Calculated properties

crystal	symmetry	case	functional	energy relative to the unstrained cell [meV/atom]	mean in-plane stress, positive in tension [GPa]
orthorhombic ordered Cd0.5Zn0.5Te	Pmm2	+1% biaxial strain in the (001) plane	PET-MAD-S 1.6 (machine-learned potential)	1.000	0.494